First-principles data

tetragonal ordered ZrGa1.5Al1.5 in #119 / PET-OMAD-S (machine-learned potential) / formation energy per atom -0.53 eV atom⁻¹
trigonal TiMo3C4 in #156 / WC (remark: doubtful: it includes the strain energy of another functional's geometry) / formation energy per atom 0.04 eV atom⁻¹
trigonal ScCu2GaO4 in #162 / MACE-MPA-0 (machine-learned potential) / formation energy per atom -1.96 eV atom⁻¹
monoclinic Lu3InN4 in #15 / DFT (PBEsol) (remark: doubtful) / formation energy per atom -1.39 eV atom⁻¹
hexagonal silicon carbide (SiC) in #194 / TPSS (remark: doubtful: it includes the strain energy of another functional's geometry) / formation energy per atom 0.38 eV atom⁻¹ [lab value: SiC (3C, F-43m): formation enthalpy = -66.9 kJ/mol (300 K)]
hexagonal LaPd5 in #191 / r2SCAN meta-GGA / formation energy per atom -0.61 eV atom⁻¹
monoclinic Hf2CN in #10 / optB86b-vdW (remark: doubtful: it includes the strain energy of another functional's geometry) / formation energy per atom -1.59 eV atom⁻¹
rhombohedral Eu4Ir7Rh3B4 in #166 / PBE+U / formation energy per atom -0.47 eV atom⁻¹
monoclinic Ge2Sc2Te5 in #8 / SevenNet-0 (machine-learned potential) / formation energy per atom -0.70 eV atom⁻¹
rhombohedral RuFe3C4 in #146 / DFT (PBEsol) / formation energy per atom 0.49 eV atom⁻¹
tetragonal TaVCN in #123 / PET-OMat-S (machine-learned potential) / formation energy per atom -0.78 eV atom⁻¹
Na2LiS3 in Amm2 / DFT (PBEsol) / formation energy per atom -0.87 eV atom⁻¹